Computed values

1. aqueous cleavage of the Si-O bond of Si(CH=CH2)(OH)2-OSiH3 (a cluster model of a low-k film or a silane's monolayer) by OH⁻, associative pathway, 3 additional explicit waters, etchant concentration 1 mol/L: r²SCAN-D4/SMD//B3LYP-D4 (remark: this method missed its lab check) Gibbs free energy barrier at 25 °C (largest rise from the reactants or any preceding minimum) 56.4 kJ mol⁻¹, log10(k_Eyring/s⁻¹) per bond at 25 °C with 1 mol/L etchant 2.9
2. the aqueous cleavage of the Si-O bond of Si(OH)2F-OSi(OH)3 (a cluster model of SiO2) by OH⁻, 2 further explicit waters, etchant at 1 mol/L, an alternative to the lowest path found, associative path: LC-ωPBE-D3(BJ)/SMD//B3LYP-D4 (remark: this method missed its lab check) Gibbs free energy barrier at 25 °C (largest rise from the reactants or any preceding minimum) 44.1 kJ mol⁻¹
3. Si-Si bond-breaking attack of HF₂⁻(aq) on the Si(OH)₃-SiH₃ cluster model of silicon, associative pathway, 4 additional explicit waters, etchant concentration 1 mol/L: LC-ωPBE-D3(BJ)/SMD//B3LYP-D4 (remark: this method missed its lab check) Gibbs free energy barrier at 25 °C (largest rise from the reactants or any preceding minimum) 72.2 kJ mol⁻¹, log10(k_Eyring/s⁻¹) per bond at 25 °C with 1 mol/L etchant 0.2
4. cleavage of the Si–Ge bond by aqueous F⁻ in the Si(GeH₃)₂F-GeH₃ cluster model of SiGe, associative pathway, 3 additional explicit waters, etchant concentration 1 mol/L: r²SCAN-D4/SMD//B3LYP-D4 (remark: this method missed its lab check; ωB97M-V's barriers for Ge and SiGe are far above those from measured etch rates) Gibbs free energy barrier at 25 °C (largest rise from the reactants or any preceding minimum) 48.9 kJ mol⁻¹, log10(k_Eyring/s⁻¹) per bond at 25 °C with 1 mol/L etchant 4.2
5. aqueous cleavage of the Si-O bond of SiF3-OSO2OH (a cluster model of SiO2 in sulfuric acid) by water, associative mechanism, in pure water, 3 extra water molecules treated explicitly: ωB97M-V/SMD//B3LYP-D4 (remark: this method missed its lab check) Gibbs free energy barrier at 25 °C (largest rise from the reactants or any preceding minimum) 15.9 kJ mol⁻¹, log10 of the reaction rate per bond in 1/s from the Eyring equation for pure water at 25 °C 10.0
6. the aqueous cleavage of the Al-N bond of Al(OH)2(H2O)-NHAl(OH)2(H2O) (a cluster model of AlN) by H2PO4⁻, 3 further explicit waters, etchant at 1 mol/L, an alternative to the lowest path found, a path on which the metal first binds the new group: PBE0-D3(BJ)/SMD//B3LYP-D4 (remark: this method missed its lab check; the metal has fewer neighbors than in many solids, so may react far more easily than its film; the metal may hold too few waters; ωB97M-V's barriers on metals are below measured ones; forms with a further bridge, which can be much lower, were left out) Gibbs free energy barrier at 25 °C (largest rise from the reactants or any preceding minimum) 43.4 kJ mol⁻¹
7. aqueous etch step in which HF plus H₃O⁺ breaks the Si-O bond of Si(OH)F₂-OH, 3 more waters included explicitly, 1 mol dm⁻³ etchant with its components already associated, proceeds associatively: r²SCAN-D4/SMD//B3LYP-D4 (remark: this method missed its lab check) Gibbs free energy barrier at 25 °C (largest rise from the reactants or any preceding minimum) 42.7 kJ mol⁻¹, log10 of the Eyring rate constant per bond (s⁻¹) at 25 °C and 1 M preassociated etchant 5.3
8. the aqueous cleavage of the Si-O bond of Si(OH)3-OSiH3 (a cluster model of SiO2) by water, 6 further explicit waters, in pure water, associative path: PBE0-D3(BJ)/SMD//B3LYP-D4 (remark: this method missed its lab check) Gibbs free energy barrier at 25 °C (largest rise from the reactants or any preceding minimum) 72.2 kJ mol⁻¹, log10 of the reaction rate per bond in 1/s from the Eyring equation for pure water at 25 °C 0.1
9. the aqueous cleavage of the Si-Ge bond of SiH(OH)2-GeH3 (a cluster model of SiGe) by HF2⁻, 3 further explicit waters, etchant at 1 mol/L, associative path: PBE0-D3(BJ)/SMD//B3LYP-D4 (remark: this method missed its lab check; ωB97M-V's barriers for Ge and SiGe are far above those from measured etch rates) Gibbs free energy barrier at 25 °C (largest rise from the reactants or any preceding minimum) 51.0 kJ mol⁻¹, log10(k_Eyring/s⁻¹) per bond at 25 °C with 1 mol/L etchant 3.9
10. reaction of aqueous H₃PO₄ with Ga(OH)₂(H₂O)-OZn(OH)(H₂O)₂ (a model cluster for oxides of In, Ga, Zn or Sn, including IGZO and ITO) that breaks the Ga-O bond, 3 additional explicit water molecules, 1 M etchant, pathway in which the metal first binds the incoming group: ωB97M-V/SMD//B3LYP-D4 (remark: this method missed its lab check; the metal has fewer neighbors than in many solids, so may react far more easily than its film; the metal may hold too few waters; ωB97M-V's barriers on metals are below measured ones; forms with a further bridge, which can be much lower, were left out) Gibbs free energy barrier at 25 °C (largest rise from the reactants or any preceding minimum) 45.2 kJ mol⁻¹, log10(k_Eyring/s⁻¹) per bond at 25 °C with 1 mol/L etchant 4.9
11. HF₂⁻-induced silicon–oxygen bond cleavage in SiF₃–OB(OH)₃⁻ (a molecular model of borosilicate glass) in aqueous medium, associative pathway, 3 additional explicit waters, etchant concentration 1 mol/L: ωB97M-V/SMD//B3LYP-D4 (remark: this method missed its lab check; continuum solvation is poor at so high a charge) Gibbs free energy barrier at 25 °C (largest rise from the reactants or any preceding minimum) 34.0 kJ mol⁻¹, log10(k_Eyring/s⁻¹) per bond at 25 °C with 1 mol/L etchant 6.8, log10 of the dilute-limit bimolecular TST rate constant per bond in M⁻¹ s⁻¹ at 25 °C 6.8
12. the aqueous cleavage of the Si-O bond of Si(OH)2-O in the ring Si(OH)2O(SiH2O) (a cluster model of strained SiO2) by OH⁻, 3 further explicit waters, etchant at 1 mol/L, associative path: r²SCAN-D4/SMD//B3LYP-D4 (remark: this method missed its lab check) Gibbs free energy barrier at 25 °C (largest rise from the reactants or any preceding minimum) 38.7 kJ mol⁻¹, log10(k_Eyring/s⁻¹) per bond at 25 °C with 1 mol/L etchant 6.0
13. the aqueous cleavage of the Ge-H bond of GeH(GeH3)2-H (a cluster model of germanium) by HF2⁻, 4 further explicit waters, etchant at 1 mol/L, direct path with no adduct: LC-ωPBE-D3(BJ)/SMD//B3LYP-D4 (remark: this method missed its lab check; ωB97M-V's barriers for Ge and SiGe are far above those from measured etch rates) Gibbs free energy barrier at 25 °C (largest rise from the reactants or any preceding minimum) 137.3 kJ mol⁻¹, log10(k_Eyring/s⁻¹) per bond at 25 °C with 1 mol/L etchant -11.3
14. breaking of the Si-C bond in a cluster model of SiCN, Si(NH₂)₃-CH₂SiH₃, on reaction with HF₂⁻ in the aqueous phase, associative pathway, 3 additional explicit waters, etchant concentration 1 mol/L: PBE0-D3(BJ)/SMD//B3LYP-D4 (remark: this method missed its lab check; probably overstates the barrier, as another protonated group would leave first) Gibbs free energy of activation ΔG‡ at 25 °C for the greatest climb from the reactants or any previously reached minimum (whether or not on the path) 119.8 kJ mol⁻¹, log10(k_Eyring/s⁻¹) per bond at 25 °C with 1 mol/L etchant -8.2
15. aqueous cleavage of the Ge-O bond of Ge(OH)2F-OSiH3 (a cluster model of SiGe's oxide) by H2O2 (keeping its O-O bond), associative pathway, 3 additional explicit waters, etchant concentration 1 mol/L: ωB97M-V/C-PCM//B3LYP-D4 (remark: this method missed its lab check) Gibbs free energy barrier at 25 °C (largest rise from the reactants or any preceding minimum) 45.2 kJ mol⁻¹, log10(k_Eyring/s⁻¹) per bond at 25 °C with 1 mol/L etchant 4.9
16. aqueous-phase scission of the silicon–oxygen bond in Si(OSiH₃)₃-OH (a molecular model for SiO₂) by H₂O₂ (whose oxygen–oxygen bond stays intact), associative pathway, 3 additional explicit waters, etchant concentration 1 mol/L: r²SCAN-D4/SMD//B3LYP-D4 (remark: this method missed its lab check) Gibbs free energy barrier at 25 °C (largest rise from the reactants or any preceding minimum) 74.5 kJ mol⁻¹, log10(k_Eyring/s⁻¹) per bond at 25 °C with 1 mol/L etchant -0.3
17. the aqueous cleavage of the Si-N bond of Si(NHSiH3)2F-NHSiH3 (a cluster model of silicon nitride) by HF with H3PO4, 3 further explicit waters, etchant at 1 mol/L, its parts already together, associative path: ωB97M-V/C-PCM//B3LYP-D4 (remark: this method missed its lab check; ωB97M-V's Si-N barriers are far below those from measured etch rates) Gibbs free energy of activation ΔG‡ at 25 °C for the greatest climb from the reactants or any previously reached minimum (whether or not on the path) 60.7 kJ mol⁻¹, log10 of the Eyring rate constant per bond (s⁻¹) at 25 °C and 1 M preassociated etchant 2.2
18. breaking of the Si-N bond by F⁻(aq) in silicon nitride modeled as the cluster Si(NHSiH₃)₂(OH)-NHSiH₃, associative pathway, 3 additional explicit waters, etchant concentration 1 mol/L: ωB97M-V/SMD//B3LYP-D4 (remark: this method missed its lab check; ωB97M-V's Si-N barriers are far below those from measured etch rates) Gibbs free energy barrier at 25 °C (largest rise from the reactants or any preceding minimum) 65.1 kJ mol⁻¹, log10(k_Eyring/s⁻¹) per bond at 25 °C with 1 mol/L etchant 1.4, log10 of the dilute-limit bimolecular TST rate constant per bond in M⁻¹ s⁻¹ at 25 °C 1.4
19. aqueous-phase scission of the tantalum–oxygen bond in TaO(OH)₂-OTaO(OH)₂ (a molecular model for Ta₂O₅) by NH₃, 3 additional explicit water molecules, 1 M etchant, pathway in which the metal first binds the incoming group: ωB97M-V/C-PCM//B3LYP-D4 (remark: this method missed its lab check; the metal has fewer neighbors than in many solids, so may react far more easily than its film; the metal may hold too few waters; ωB97M-V's barriers on metals are below measured ones; forms with a further bridge, which can be much lower, were left out) Gibbs free energy barrier at 25 °C (largest rise from the reactants or any preceding minimum) 86.0 kJ mol⁻¹, log10(k_Eyring/s⁻¹) per bond at 25 °C with 1 mol/L etchant -2.3
20. breaking of the Al-O bond in a cluster model of Al₂O₃, Al(OH)₂(H₂O)-OAl(OH)₂(H₂O), on reaction with OH⁻ in the aqueous phase, reactants plus 3 explicit H2O, etchant conc. 1 M, hydrolysis route: LC-ωPBE-D3(BJ)/SMD//B3LYP-D4 (remark: this method missed its lab check; the metal has fewer neighbors than in many solids, so may react far more easily than its film; the metal may hold too few waters; ωB97M-V's barriers on metals are below measured ones; forms with a further bridge, which can be much lower, were left out) Gibbs free energy barrier at 25 °C (largest rise from the reactants or any preceding minimum) 28.5 kJ mol⁻¹, log10(k_Eyring/s⁻¹) per bond at 25 °C with 1 mol/L etchant 7.8
21. aqueous cleavage of the Si-H bond of Si-H at a corner of a ten-atom cage cut from silicon and capped with H, as on a (111) face (a cluster model of silicon) by HF2⁻, associative pathway, 3 additional explicit waters, etchant concentration 1 mol/L: LC-ωPBE-D3(BJ)/SMD//B3LYP-D4 (remark: this method missed its lab check) Gibbs free energy barrier at 25 °C (largest rise from the reactants or any preceding minimum) 135.5 kJ mol⁻¹, log10(k_Eyring/s⁻¹) per bond at 25 °C with 1 mol/L etchant -10.9
22. Al–N bond cleavage in Al(OH)₂(H₂O)-NHAl(OH)₂(H₂O) (AlN cluster model) by two HF molecules in aqueous solution, 3 additional explicit water molecules, 1 M preassociated etchant, incoming ligand binds to the metal first: r²SCAN-D4/SMD//B3LYP-D4 (remark: this method missed its lab check; rough, as its top isn't a saddle; the metal has fewer neighbors than in many solids, so may react far more easily than its film; the metal may hold too few waters; ωB97M-V's barriers on metals are below measured ones; forms with a further bridge, which can be much lower, were left out) Gibbs free energy barrier at 25 °C (largest rise from the reactants or any preceding minimum) 53.5 kJ mol⁻¹, log10 of the Eyring rate constant per bond (s⁻¹) at 25 °C and 1 M preassociated etchant 3.4
23. rupture of the Si–N linkage upon OH⁻ attack on Si(NH₂)₂(OH)–NH₂ (a molecular model of silicon nitride) in aqueous media, associative pathway, 3 additional explicit waters, etchant concentration 1 mol/L: DLPNO-CCSD(T)/CBS//B3LYP-D4 plus ωB97M-V/SMD solvation (remark: this method missed its lab check; ωB97M-V's Si-N barriers are far below those from measured etch rates) Gibbs free energy barrier at 25 °C (largest rise from the reactants or any preceding minimum) 68.4 kJ mol⁻¹, log10(k_Eyring/s⁻¹) per bond at 25 °C with 1 mol/L etchant 0.8
24. Si-Si bond-breaking attack of OH⁻(aq) on the SiH(OH)₂-SiH₃ cluster model of silicon, associative pathway, 3 additional explicit waters, etchant concentration 1 mol/L: LC-ωPBE-D3(BJ)/SMD//B3LYP-D4 (remark: this method missed its lab check) Gibbs free energy barrier at 25 °C (largest rise from the reactants or any preceding minimum) 39.9 kJ mol⁻¹, log10(k_Eyring/s⁻¹) per bond at 25 °C with 1 mol/L etchant 5.8